| formula | symmetry | case | method | remark | result |
|---|---|---|---|---|---|
| Ta7WC4 | Pm | substitutional Mo impurity at the Ta site (site 5 of 7), 1 of 14 replaced | HSE06 | - | density of states N(E) averaged over approximately EF ± 0.4 eV 0.282 states/eV per atom |
| In4TeS | C2/m | - | GGA-PBEsol | - | density of states N(E) averaged over approximately EF ± 0.4 eV 0.336 states/eV per atom |
| La2IrPt3Ga4 | C222 | - | MS-B86bl | - | density of states N(E) averaged over approximately EF ± 0.4 eV 0.551 states/eV per atom |
| CoIn3 | P42/mnm | - | r²SCAN | doubtful: the average over energy may be far from the value at the Fermi level itself, and can even change the other way | density of states N(E) averaged over approximately EF ± 0.4 eV 0.412 states/eV per atom |
| WC-type NbN | - | substitutional Au impurity at the Nb site, 1 of 27 replaced | HSE06 | doubtful: the average over energy may be far from the value at the Fermi level itself, and can even change the other way | density of states N(E) averaged over approximately EF ± 0.4 eV 0.059 states/eV per atom |
| MnAu2 | Pnma | neutral vacant Mn site, supercell of 24 atoms | GGA-PBEsol | - | density of states N(E) averaged over approximately EF ± 0.4 eV 0.507 states/eV per atom; spin polarization around the Fermi energy -3.54 %; total spin moment per cell 4.205 Bohr magnetons; largest local spin magnetic moment μ_spin 4.011 Bohr magnetons |
| HfVS2Se2 | - | neutral V vacancy in a sheet, 36-atom cell | LDA | - | density of states N(E) averaged over approximately EF ± 0.4 eV 0.447 states/eV per atom; spin polarization around the Fermi energy 21.52 %; total spin moment per cell 2.624 Bohr magnetons; largest local spin magnetic moment μ_spin 1.105 Bohr magnetons |
| Ti5Nb2C6N | P1 | - | optB86b-vdW | - | density of states N(E) averaged over approximately EF ± 0.4 eV 0.295 states/eV per atom |
| ZrVRh6 | P4/mmm | neutral vacant Zr site, supercell of 32 atoms | optB88-vdW | - | density of states N(E) averaged over approximately EF ± 0.4 eV 0.941 states/eV per atom |
| NbMo3SSe7 | P3m1 | - | N12 | - | density of states N(E) averaged over approximately EF ± 0.4 eV 0.221 states/eV per atom |
| Mo2RuAl5 | P4/mmm | - | LDA+SOC | - | density of states N(E) averaged over approximately EF ± 0.4 eV 0.739 states/eV per atom |
| Hf3SnN2 | P63/mmc | neutral Hf vacancy (6-fold site), 36-atom cell | r²SCAN | - | density of states N(E) averaged over approximately EF ± 0.4 eV 0.286 states/eV per atom |
| Mg4Sn3 | Immm | - | GGA-PBEsol | - | density of states N(E) averaged over approximately EF ± 0.4 eV 0.408 states/eV per atom |
| Sc3HfC2S2 | P3m1 | neutral vacant C site (next to 3 Hf and 3 Sc), supercell of 32 atoms | r2SCAN+SOC | - | density of states N(E) averaged over approximately EF ± 0.4 eV 0.280 states/eV per atom |
| Y2Mg3SiGe | P-1 | - | GGA-PBEsol | - | density of states N(E) averaged over approximately EF ± 0.4 eV 0.490 states/eV per atom; energy of mixing ΔE_mix (reference states: Y2Mg3Si2 and Y2Mg3Ge2, both in space group C2/m) 2.397 meV atom⁻¹ |
| V5Ga2Si | Fmmm | neutral Si antisite on the Ga site, supercell of 32 atoms | LDA | - | density of states N(E) averaged over approximately EF ± 0.4 eV 0.619 states/eV per atom |